Computed values

C$_6$H$_5$N$_3$OS [P2$_1$]
functional: r2SCAN+rVV10
ΔE$_f$: -0.06 eV atom⁻¹

Y3Co2In [P4/mmm]
functional: r2SCAN
G-modulus: 44.6 GPa
Young's modulus E: 110 GPa
lateral contraction ratio ν: 0.24
crystallographic density D$_x$: 6.28 g/cm³
bulk modulus: 69.3 GPa
A^U: 0.13

Ni$_2$GeTe [Pmmn]
functional: r2SCAN
reflectance at 450 nm: 37 %
reflectance at 550 nm: 56 %
reflectance at 633 nm: 63 %
reflectance at 650 nm: 64 %

Al$_3$Cu$_2$Sr [Cmcm]
functional: r2SCAN
unscreened Drude ħω_p: 3.21 eV
minimum Drude plasma frequency over polarization directions: 2.20 eV
ħω of the lowest plasmon: 13.25 eV
percentage of solar radiation absorbed by an opaque slab: 42 %
VLT (10 nm film): 17 %
width of the hyperbolic region: 0.00 eV

Rb2GeB4O9 [P21]
functional: r2SCAN
band-gap shift per unit pressure: 76.4 meV/GPa
calculated band-gap deformation potential dE_g/d ln V: -2.99 eV
calculated logarithmic volume derivative of the minimum direct bandgap: -3.26 eV
bulk modulus: 39.1 GPa

SnTi$_3$O [Pm-3m]
functional: r2SCAN
N(E$_F$) including spin-orbit coupling: 0.74 per eV per atom

C$_{14}$H$_{16}$CuN$_2$O$_6$ [P-1]
functional: r2SCAN+rVV10
calculated lowest direct bandgap: 2.33 eV

BiOAt [P4/nmm]
functional: r2SCAN+SOC
spin-splitting energy ΔE (VB): 0.00 meV
coefficient α of the SOC-induced valence-band spin splitting: 0.00 eV Å
spin splitting of the conduction band: 0.00 meV
conduction-band spin-splitting coefficient α: 0.00 eV Å

RuMnTa$_2$ [P4/mmm]
functional: r2SCAN
interband ε$_2$ at 3 eV: 26
interband ε$_2$ at 5 eV: 15

Cu3InTiTe4 [P21/m]
functional: r2SCAN+SOC
spin-splitting energy ΔE (VB): 0.00 meV
coefficient α of the SOC-induced valence-band spin splitting: 0.00 eV Å
spin splitting of the conduction band: 0.00 meV
conduction-band spin-splitting coefficient α: 0.00 eV Å

Sc$_4$CO$_3$ [Pm-3m]
functional: r2SCAN
reflectance at 450 nm: 21 %
reflectance at 550 nm: 16 %
reflectance at 633 nm: 61 %
reflectance at 650 nm: 63 %

CoWO3F2 [#63]
functional: r2SCAN+U
conduction-band effective mass: 2.10 m0

AgY$_2$C [R-3m]
functional: r2SCAN
magnetic polarization J: 0.10 T
spin polarization P at the Fermi energy: 60 %

Ga$_2$Sr$_3$P$_4$ [C2/c]
functional: r2SCAN
conduction-band effective mass: 0.54 m0

alpha-Na2S2 [P-62m]
functional: r2SCAN
⟨V$_{Bader}$⟩(Na): 9.6 Å³
⟨V$_{Bader}$⟩(S): 34.9 Å³

(C$_3$H$_6$O)(Br$_2$) [C2/c]
functional: r2SCAN+rVV10
C 2p orbital occupancy per atom: 2.8
barycentre of the filled part of the C 2p band referenced to the valence band edge E$_v$: -4.63 eV
H 1s orbital occupancy per atom: 0.6
barycentre of the filled part of the H 1s band referenced to the valence band edge E$_v$: -4.40 eV
O 2p orbital occupancy per atom: 4.5
barycentre of the filled part of the O 2p band referenced to the valence band edge E$_v$: -3.63 eV

CeS$_2$Br$_2$ [C2/m]
functional: r2SCAN+rVV10
second-order elastic constant C$_{46}$: -0.7 GPa

C20H8O6 [I41md]
functional: r2SCAN+rVV10 shifted to the HSE06 gap
n$_∞$: 1.93
high-frequency dielectric constant: 3.72
refractive index at a wavelength of 589 nm: 2.06
long-wavelength birefringence: 0.387
birefringence (λ = 589 nm): 0.487
E$_{onset}$ (direct absorption, α = 1/μm): 2.71 eV

CsPTeO$_5$ [P-1]
functional: r2SCAN
effective mass of electrons at an angle of 12° to [111]: 1.3 m0
effective mass of electrons at an angle of 7° to [11−1]: 1.8 m0
effective mass of electrons at an angle of 5° to [1−10]: 6.3 m0

SnPtY$_2$ [P2$_1$/m]
functional: r2SCAN
Bader partial charge averaged over Y sites: 1.71 e
Bader partial charge averaged over Pt sites: -2.06 e
Bader partial charge averaged over Sn sites: -1.35 e

CoSr$_4$O$_6$ [R-3c]
functional: r2SCAN+U
total magnetic moment per atom: 0.09 μ_B/atom

η2-CuAl [C2/m]
functional: r2SCAN
lightness (L*): 78
CIELAB a*: -1
b*: -7
CIELAB chroma: 7

Ba2NiCuIn6 [R-3m]
functional: r2SCAN
reflectance at 450 nm: 60 %
reflectance at 550 nm: 64 %
reflectance at 633 nm: 70 %
reflectance at 650 nm: 70 %

Sn$_2$InCa$_4$ [R-3m]
functional: r2SCAN
Ca–Sn nearest-neighbor distance: 3.24 Å
Ca–In nearest-neighbor distance: 3.32 Å